First-principles data

We ran DFT-HSE06 on AlAs<sub>4</sub>GaHgSi [Pc] and found that its aa component of the lattice thermal conductivity tensor at 300 K (phonon Boltzmann equation, DFT-HSE06) is 7.31 W/m-K, its κ<sub>lat</sub> along the b axis at 300 K from the phonon Boltzmann equation in HSE06 is 6.17 W/m-K, its c-axis lattice thermal conductivity at 300 K from the Boltzmann transport equation with HSE06 is 5.57 W/m-K, its mean free path above which phonons carry half of the heat at 300 K (Boltzmann transport, HSE06) is 360.9 nm, its orientation-averaged phonon thermal conductivity at 300 K excluding phonon-isotope scattering (BTE with the HSE06 hybrid functional) is 6.39 W/m-K and its relative contribution of four-phonon processes to the scattering of heat-carrying modes at 300 K, from the Boltzmann transport equation with HSE06 is 14.6 %.
We ran r2SCAN+rVV10 on half-Heusler BiMgNi and found that its theoretical density is 8.24 g cm⁻³, its energy relative to competing phases is -25 meV atom⁻¹, its cohesive energy per atom is 3.30 eV/atom and its total DOS at the Fermi energy is 0.47 per eV per atom.
We ran DFT-HSE06 on ordered Mg<sub>0.5</sub>Cd<sub>0.5</sub>P<sub>2</sub> [F222] and found that its calculated smallest direct gap is 2.14 eV.
When a (111)-oriented AlPt<sub>2</sub> surface [Fm-3m] is calculated with DFT-r2SCAN, the work function φ is 5.2 eV.
We ran DFT-r2SCAN on N<sub>4</sub>NbZr<sub>3</sub> [Pm-3m] and found that its volume per atom is 12 Å3/atom.
When Ga4SiSe4 [I-4] is calculated with HSEsol, the electronic dielectric constant is 7.85, the frequency of the softest optical mode at the Brillouin-zone center is 82 cm-1 and the maximum phonon frequency ω<sub>max</sub> at Γ (with NAC) is 415 cm-1.
When InO [I4/mmm] (temperature: 300) is calculated with derived from AMSET without the carriers' screening of phonons (r2SCAN's bands fitted to HSE06's, with spin-orbit coupling), and from the phonons' Boltzmann equation (r2SCAN), the peak n-type ZT at 900 K with the lattice thermal conductivity scaled from 300 K is 0.050.
We ran DFT-r2SCAN on a (10-11)-oriented Au<sub>3</sub>S<sub>3</sub>Sb surface [R3c] and found that its E<sub>surf</sub> is 0.5 J m⁻².
We ran DFT-r2SCAN on Mg<sub>2</sub>RhSb [Fm-3m] and found that its volume per atom is 18 Å3/atom.
We ran DFT-r2SCAN on CaFLaO<sub>4</sub> [P1] and found that its formation energy from the elements is -2.6 eV/atom.
When Hg4TeSeS2 [I-42m] is calculated with r2SCAN+rVV10 (remark: only rough, in a semimetal), the principal plasma energy ratio ħω_p,mid/ħω_p,max is 1.
When Ag<sub>3</sub>Au<sub>2</sub>Rb [P6/mmm] is calculated with DFT-r2SCAN, the theoretical density is 9.92 g cm⁻³, the energy relative to competing phases is 53 meV atom⁻¹, the cohesive energy per atom is 2.81 eV/atom and the total DOS at the Fermi energy is 0.22 per eV per atom.
We ran DFT-r2SCAN on FMg<sub>3</sub>N<sub>3</sub>Nb [Pm-3m] and found that its volume per atom is 10 Å3/atom.
When N<sub>3</sub>SiTi<sub>4</sub> [R-3m] is calculated with isotropic Eliashberg theory in r2SCAN, the isotropic Eliashberg T<sub>c</sub> (r2SCAN) is 4.4 K.
We ran DFT-r2SCAN on Ni2Ga2Al [P-3m1] and found that its transport spin polarization (negative if minority spins dominate) is 0.00 %, its minimum plasma frequency over all directions is 4.96 eV, its ħω_p (largest principal component) is 5.81 eV, its product of bulk resistivity and electron mean free path is 13.6 10⁻¹⁶ Ω m², its ρλ along the best axis is 12.4 10⁻¹⁶ Ω m² and its (ρλ)_max (worst axis) is 16.7 10⁻¹⁶ Ω m².
When the (11-20) surface of InAlO3 [R3c] is calculated with DFT-r2SCAN, the IP is 6.8 eV.
When BeNi<sub>3</sub>Si<sub>4</sub> [R-3m] is calculated with DFT-r2SCAN, the phonon-limited resistivity at 300 K along the most conductive direction (r2SCAN) is 7.50 μΩ·cm, the resistivity anisotropy ρ<sub>max</sub>/ρ<sub>min</sub> (r2SCAN) is 1.44, the electrical resistivity due to phonon scattering at 77 K, calculated with Ziman's formula and the r2SCAN functional is 0.66 μΩ·cm, the relative temperature coefficient of the electron-phonon resistivity, d(ln ρ)/dT, at 300 K is 0.425 % per K, the τ<sub>Drude</sub> (300 K, r2SCAN) is 25.2 fs and the unscreened plasma frequency ω<sub>p</sub> from the r²SCAN functional is 4.83 eV.
We ran DFT-r2SCAN on AuGeP [R3m] and found that its formation energy from the elements is -0.1 eV/atom.
When Hf<sub>2</sub>InN<sub>4</sub>Rb [R-3m] (temperature: 300, mass of: Rb, mass: 39.1) is calculated with Boltzmann equation in PET-MAD, on a structure that the potential relaxed and DFT didn't, with Rb's mass set to 39.1, the off-diagonal share of the phonon thermal conductivity at 300 K (BTE, machine-learned force field, mass of one atomic species changed) is 2.42 %, the proportion of heat-carrying phonon scattering due to 4-phonon interactions at 300 K (Peierls-Boltzmann equation, machine-learning force field, one element assigned a different mass) is 8.4 %, the mean free path Λ<sub>50</sub> at which the normalized cumulative κ<sub>lat</sub> reaches 0.5 (BTE with an ML potential, one element's mass modified, T = 300 K) is 22.3 nm, the phonon BTE thermal conductivity in the a direction at 300 K from an ML potential with a modified mass for one atomic species is 15.04 W/m-K, the lattice thermal conductivity along the b axis at 300 K from the Boltzmann transport equation using a machine-learning potential with the atomic mass of one element changed is 15.04 W/m-K and the κ<sub>lat</sub>,c (300 K, BTE, ML potential, mass substitution on one element) is 4.13 W/m-K.
When a (210)-oriented PdSnTm surface [Pnma] is calculated with DFT-r2SCAN, the work function φ is 3.7 eV.
We ran r2SCAN with spin-orbit coupling on O<sub>4</sub>TaTl<sub>3</sub> [I-43m] and found that its r²SCAN band gap including spin–orbit coupling is 2.37 eV.
We ran r2SCAN+U on Tl3VO5 [P4/nmm] and found that its shear modulus is 19 GPa and its elastic modulus (E) is 52 GPa.
When tetragonal garnet CaGeO<sub>3</sub> is calculated with r2SCAN, Reuss's bound at 300 K, the Reuss bulk modulus K<sub>R</sub> at 300 K (r2SCAN) is 122.9 GPa. Experiment gives CaGeO3 (I41/a) a bulk modulus of 124 GPa (garnet).
We ran HSE06, intrinsic part, bands filled at 300 K on MgMoOs<sub>2</sub> [Fm-3m] and found that its spin Hall conductivity (HSE06) is 281 ħ/e S/cm and its SHC for spin along the spin-current direction (HSE06) is 0 ħ/e S/cm.